DFT results

Task: estimate the r2SCAN result for an O atom (bonded to 1 In and 2 Ga at 1.84 to 2.28 Å) in low-density a-InGaZnO₄ (ρ = 4.75 g/cm³) (defect-free, quenched sample 2) (remark: such values missed their lab check; a learned potential made the glass).
Answer: C_Q (e²qQ/h) of ¹⁷O 4.49 MHz and asymmetry ηQ of the quadrupole coupling tensor 0.83